Simulation summary

ReTe2 (P-1), Mo on Te's site by the study of a defect in HSE06 (with r2SCAN+rVV10's lattice and size correction) => defect's donor level by HSE06, below the conduction-band bottom 0.75 eV, defect's acceptor level by HSE06, above the valence-band top 0.65 eV, defect's deepest level by HSE06, from the nearer band edge 0.21 eV
hexagonal Nb₃GaC₂ (P6₃/mmc, no. 194) by r²SCAN => elongation of the equilibrium shape 1.25, flatness of the equilibrium shape 1, share of the equilibrium shape on its main form of face 44 %, mean surface energy of the equilibrium shape 2.22 J/m², formation energy of a 5 nm particle -0.401 eV per atom, sphericity of the equilibrium shape 0.92
Ruddlesden-Popper Ba₃Zr₂S₇ (I4/mmm, no. 139) by r²SCAN => net moment 0.00 μB/atom
rhombohedral Sb₃Te₂ (R-3m, no. 166) by r2SCAN+rVV10 => density 6.60 g/cm³, energy above competing phases 36 meV/atom, cohesive energy 2.73 eV/atom, states at Fermi level 0.54 per eV per atom
orthorhombic Ba₂CdAs₂ (Ibam, no. 72), elements: metals by r²SCAN (remark: another defect is cheaper) => energy of the cheapest swap of two unlike atoms 2.48 eV
rhombohedral Hg₃In₂Se₆ (R3, no. 146), neutral Se vacancy (V(Se)), selenium-rich environment by r2SCAN+rVV10 => defect formation energy 0.65 eV
triclinic La₈V₇TcO₃₂ (P1, no. 1) by HSE06 => energy of formation -3.03 eV/atom
CaRh6SiSb3 (P-6m2) by r²SCAN => net moment 0.00 μB/atom
tetragonal ordered BeTe₀.₇₅Se₀.₂₅ (114) surface (P-4m2, no. 115) by r²SCAN (remark: on (114), C next to Be, H to Te) => energy of CH4's fragments side by side in r2SCAN 1.45 eV
cubic Pr₁₂Ni₆In (Im-3, no. 204) by r²SCAN => energy of formation -0.26 eV/atom
CaGeF6 (Fm-3m) by r²SCAN => volume 16.5 Å³/atom
tetragonal RbNaO (P4/nmm, no. 129) by EOM-CCSD => mean energy of the F centre's absorption band by EOM-CCSD 3.78 eV, photon energy of the lowest part of the F centre's band by EOM-CCSD 3.677 eV, splitting of the F centre's band by EOM-CCSD 0.16 eV
monoclinic Zr₄N₅ (C2/m, no. 12), Mg in an interstitial position (Mgᵢ) by r²SCAN (remark: with one Zr atom pushed out of its site, with the framework broken) => binding energy of one added Mg atom 0.97 eV
Sr3Nb2O8 (R-3m) by HSE06 => net moment 0.00 μB/atom
rhombohedral Sc₃VO₆ (R-3, no. 148) by r2SCAN+U => energy of a vacancy of O in a face 5.49 eV
Zn4TeSe3 (R3m), interstitial Ni by r2SCAN+rVV10 => binding energy of one added Ni atom -1.72 eV, volume that one added Ni atom takes up 6.6 Å³, change of the cell's net moment with one Ni atom added 0.00 μB
L21 Co₂MnAl by r²SCAN => volume 11.3 Å³/atom
Gd3InO6 (Ia-3) by r²SCAN => mean surface energy of the equilibrium shape 0.92 J/m², flatness of the equilibrium shape 1, elongation of the equilibrium shape 1, formation energy of a 5 nm particle -3.090 eV per atom
Li2Cu2ZrSe4 (C2/m) by r2SCAN+rVV10 => bulk modulus 50 GPa
monoclinic NaCu₁₅Mo₈O₃₂ (C2, no. 5) by r2SCANh => energy of formation -1.41 eV/atom
orthorhombic TlSnBr₂F (Imm2, no. 44) by HSE06+D3 => energy of formation -1.26 eV/atom
Bi2GeO5 (Cmc21), (310) surface by the study of adsorption in HSE06 (starting from r2SCAN's structures) => adsorption energy of H by HSE06 -0.46 eV
orthorhombic ZrPdSb (Pnma, no. 62), compare: mixture by PBEsol => band gap in PBEsol 0.00 eV
monoclinic Ag₂In₂GeS₆ (11-1) surface (Cc, no. 9) by r²SCAN (remark: may be polar) => surface energy 0.38 J/m2
HfTi2 (P6/mmm) by revTPSS => energy of formation -0.01 eV/atom
orthorhombic GdO(NO₃) (Cmme, no. 67) by r2SCAN+rVV10 => exfoliation energy 13.18 meV/Å²
WCr2 (I4/mmm), (100) surface, no spin by r²SCAN => surface energy 3.85 J/m2
monoclinic ordered Mg₂Hf₀.₅Ti₂.₅O₈ (10-1) surface (Cm, no. 8) by r²SCAN => surface energy 1.17 J/m2
cubic CsSrH₃ (Pm-3m, no. 221) by HSE06 => calculated least direct gap 3.85 eV, calculated band gap with spin-orbit coupling 3.85 eV
monoclinic Ba₂MgAsP (C2/m, no. 12), carriers: holes by HSE06 => hole mass in HSE06, in the lightest direction 0.40 mₑ, hole mass in HSE06, in the heaviest direction 1.21 mₑ, assured density-of-states mass of the holes in HSE06 0.54 mₑ, complexity factor of the holes in HSE06 1.1, assured complexity factor of the holes in HSE06 1.0, least vertical distance from the holes' band to the next, near its edge, in HSE06 0.18 eV
trigonal Sr₈Pt₇ZrTe₈O₄₈ (P312, no. 149) by r2SCANh => calculated band gap with spin-orbit coupling 3.61 eV, density 6.42 g/cm³, energy above competing phases 1 meV/atom
Ca4Ta2O9 (P-3c1), (10-12) surface by r²SCAN => semilocal ionisation energy 5.88 eV, semilocal electron affinity 0.76 eV